Simulation summary

wurtzite gallium mononitride (P63mc), O(N)-Be(Ga) complex, q = 0 by DFT-r2SCAN (remark: such values missed their lab check, which had only other elements) → initial-state Ga 2p core-level binding-energy shift relative to the perfect crystal, averaged over 2 atoms 2.5 Å from the defect center 0.28 eV, ΔEB(Ga 2p) w.r.t. perfect bulk (initial-state approx., 1 atom, 2.6 Å from defect center) 0.27 eV, ΔEB(Ga 2p) w.r.t. perfect bulk (initial-state approx., 1 atom, 3.2 Å from defect center) -0.06 eV, initial-state Ga 2p core-level binding-energy shift relative to the perfect crystal, averaged over 3 atoms 3.9 Å from the defect center -0.07 eV